Computed values

crystal	space group	system	functional	remark	formation energy [eV]
AlB₃N₄	Pm	neutral missing N atom (v_N) (site 3 of 4), 32-atom supercell, referenced to the pure elements	rev-vdW-DF2	-	4.6
OsFeNi6	C2/m	neutral Fe-on-Os antisite, 32-atom cell, from the pure elements	PET-OMat-S (machine-learned potential)	-	-0.8
HfSiC₂	R3m	neutral native C interstitial (Cᵢ), biaxially strained by +2.25% in the (0001) plane (ordered-cell indices), supercell of 28 atoms, chemical potentials of the pure elements	revPBE	doubtful: it includes the strain energy of another functional's geometry	1.5
WMoTe4	Pmma	neutral W vacancy, 24-atom cell, from the pure elements	DFT-r2SCAN	doubtful: it includes the strain energy of another functional's geometry	2.7
CaSrF₄	R-3m	neutral native F interstitial (Fᵢ), 24-atom supercell, referenced to the pure elements	SevenNet-0+D3(BJ) (machine-learned potential)	-	0.1
Pb₃C₂Ge	P3m1	neutral missing Ge atom (v_Ge), 24-atom supercell, referenced to the pure elements	PBE+D3(BJ)	doubtful: it includes the strain energy of another functional's geometry	-1.2
YLuB4C4	P4/m	neutral C vacancy, 40-atom cell, from the pure elements	DFT-r2SCAN	-	3.6
Zr₃PtS₄Te₄	Pm	neutral antisite Pt on the Zr sublattice (Pt_Zr) (site 1 of 3), 24-atom supercell, referenced to the pure elements	r2SCAN+rVV10	doubtful: it includes the strain energy of another functional's geometry	3.7
In3AlP3Sb	R3m	neutral Al vacancy, 32-atom cell, from the pure elements	MACE-MPA-0+D3(BJ) (machine-learned potential)	-	3.2
ZrNbCN	R3m	neutral missing C atom (v_C), 28-atom supercell, referenced to the pure elements	DFT-r2SCAN	-	1.8
Ge2SbAsTe5	P3m1	neutral As-on-Ge antisite (site 2 of 2), 36-atom cell, from the pure elements	MACE-MPA-0 (machine-learned potential)	doubtful: it includes the strain energy of another functional's geometry	0.3
Re₂C	P6₃/mmc	neutral missing Re atom (v_Re), 24-atom supercell, C-rich conditions	DFT-r2SCAN	-	4.6
Na₂H	P-3m1	neutral native H interstitial (Hᵢ), 27-atom supercell, H-rich conditions	DFT (LDA)	-	-0.2
Ge₃Si₃N₈	P-6	neutral missing N atom (v_N) (next to 3 Ge), 28-atom supercell, referenced to the pure elements	PBE+D3(BJ)	doubtful: it includes the strain energy of another functional's geometry	3.0
ZrNbC₂	R-3m	neutral missing Nb atom (v_Nb), 28-atom supercell, referenced to the pure elements	DFT-r2SCAN	-	6.6
TiVZn₆	P4/mmm	neutral antisite vanadium on the Zn sublattice (next to 4 Ti and 8 Zn), 32-atom supercell, referenced to the pure elements	DFT-PBE	-	0.7
W3MoS4Se4	Pmm2	neutral Se-on-S antisite (site 1 of 2), 24-atom cell, from the pure elements	PET-OMat-S+D3(BJ) (machine-learned potential)	-	0.5
3C-carborundum	F-43m	neutral missing C atom (v_C), 54-atom supercell, C-rich conditions	PBE+D2	doubtful: it includes the strain energy of another functional's geometry	4.6
GaAlPSb	R3m	neutral P vacancy, 28-atom cell, from the pure elements	DFT (LDA)	-	2.8
Rb3NaMg4F12	Im-3m	neutral Cu interstitial, 40-atom cell, from the pure elements	MACE-MPA-0 (machine-learned potential)	-	3.9
Ga₃PAs₂	P3m1	neutral missing As atom (v_As) (site 1 of 4), 36-atom supercell, referenced to the pure elements	MS2	doubtful: it includes the strain energy of another functional's geometry	3.5
Mg8S7Se	P3m1	neutral Mg vacancy (site 4 of 8), 48-atom cell, from the pure elements	DFT-PBE	-	6.0
ZrTiN₂	R-3m	neutral missing Zr atom (v_Zr), 32-atom supercell, referenced to the pure elements	DFT-PBEsol	-	3.4
Tl3SbS3	R3m	neutral S interstitial, 28-atom cell, from the pure elements	DFT-PBEsol	-	0.4